First-principles data

scalar-relativistic LDA gives an isolated pair of neutral V and Nb atoms (lowest electronic state found, relative to the separate atoms) (remark: not checked against measurements) an interaction energy (0.6 Å apart) of 890.4 eV, an interaction energy (0.7 Å apart) of 516.6 eV, an interaction energy (0.8 Å apart) of 291.9 eV, an interaction energy (0.9 Å apart) of 165.8 eV, an interaction energy (1 Å apart) of 94.99 eV and an interaction energy (1.1 Å apart) of 53.71 eV. scalar-relativistic r²SCAN predicts that an isolated pair of neutral N and Rh atoms (lowest electronic state found, relative to the separate atoms) (remark: not checked against measurements) has an interaction energy (0.45 Å apart) of 865.0 eV, an interaction energy (0.5 Å apart) of 642.8 eV, an interaction energy (0.6 Å apart) of 355.6 eV, an interaction energy (0.7 Å apart) of 192.1 eV, an interaction energy (0.8 Å apart) of 103.6 eV and an interaction energy (0.9 Å apart) of 55.68 eV. scalar-relativistic Hartree-Fock predicts that a free pair of neutral vanadium and lead atoms (lowest electronic state found, relative to the separate atoms) (remark: not checked against measurements) has an interaction energy (0.3 Å apart) of 10496.2 eV, an interaction energy (0.35 Å apart) of 7006.1 eV, an interaction energy (0.4 Å apart) of 4787.5 eV, an interaction energy (0.45 Å apart) of 3387.1 eV, an interaction energy (0.5 Å apart) of 2468.9 eV and an interaction energy (0.6 Å apart) of 1370.9 eV. scalar-relativistic PBE0 gives an isolated pair of neutral O and Sr atoms (lowest electronic state found, relative to the separate atoms) (remark: not checked against measurements) an interaction energy (0.15 Å apart) of 10075.8 eV, an interaction energy (0.2 Å apart) of 5883.5 eV, an interaction energy (0.25 Å apart) of 3776.1 eV, an interaction energy (0.3 Å apart) of 2493.6 eV, an interaction energy (0.35 Å apart) of 1700.1 eV and an interaction energy (0.4 Å apart) of 1196.3 eV. scalar-relativistic ωB97M-V gives an isolated pair of neutral H and Zr atoms (lowest electronic state found, relative to the separate atoms) (remark: not checked against measurements) an interaction energy (0.05 Å apart) of 7663.7 eV, an interaction energy (0.07 Å apart) of 4800.5 eV, an interaction energy (0.1 Å apart) of 2816.1 eV, an interaction energy (0.125 Å apart) of 1958.9 eV, an interaction energy (0.15 Å apart) of 1423.2 eV and an interaction energy (0.2 Å apart) of 825.4 eV. scalar-relativistic Hartree-Fock gives a free pair of neutral iron and rhenium atoms (lowest electronic state found, relative to the separate atoms) (remark: not checked against measurements) an interaction energy (0.7 Å apart) of 703.0 eV, an interaction energy (0.8 Å apart) of 392.7 eV and an interaction energy (0.9 Å apart) of 227.8 eV. scalar-relativistic MP2 predicts that an isolated pair of neutral Sc and Cr atoms (lowest electronic state found, relative to the separate atoms) (remark: not checked against measurements; less sure, as one determinant describes the pair poorly; far from CCSD(T), as second order isn't enough) has an interaction energy (1.5 Å apart) of 1.591 eV. scalar-relativistic Hartree-Fock gives a free pair of neutral zinc and xenon atoms (lowest electronic state found, relative to the separate atoms) (remark: not checked against measurements) an interaction energy (3.5 Å apart) of 0.207 eV and an interaction energy (3.75 Å apart) of 0.118 eV. scalar-relativistic PBE0 gives a free pair of neutral copper and yttrium atoms (lowest electronic state found, relative to the separate atoms) (remark: not checked against measurements) an interaction energy (1.2 Å apart) of 44.87 eV, an interaction energy (1.3 Å apart) of 28.25 eV, an interaction energy (1.4 Å apart) of 17.75 eV, an interaction energy (1.5 Å apart) of 11.12 eV, an interaction energy (1.6 Å apart) of 6.924 eV and an interaction energy (1.8 Å apart) of 2.357 eV. scalar-relativistic PBE0 gives a free pair of neutral gallium and tungsten atoms (lowest electronic state found, relative to the separate atoms) (remark: not checked against measurements) an interaction energy (0.35 Å apart) of 7989.8 eV, an interaction energy (0.4 Å apart) of 5399.4 eV, an interaction energy (0.45 Å apart) of 3783.2 eV, an interaction energy (0.5 Å apart) of 2718.9 eV, an interaction energy (0.6 Å apart) of 1443.7 eV and an interaction energy (0.7 Å apart) of 786.4 eV. scalar-relativistic PBE0 predicts that an isolated pair of neutral C and Cu atoms (lowest electronic state found, relative to the separate atoms) (remark: not checked against measurements) has an interaction energy (1.5 Å apart) of -1.404 eV. scalar-relativistic CCSD(T) gives a free pair of neutral cobalt and rubidium atoms (lowest electronic state found, relative to the separate atoms) (remark: not checked against measurements) an interaction energy (0.35 Å apart) of 4474.9 eV, an interaction energy (0.4 Å apart) of 3082.1 eV, an interaction energy (0.45 Å apart) of 2211.4 eV, an interaction energy (0.5 Å apart) of 1619.8 eV, an interaction energy (0.6 Å apart) of 906.2 eV and an interaction energy (0.7 Å apart) of 530.6 eV.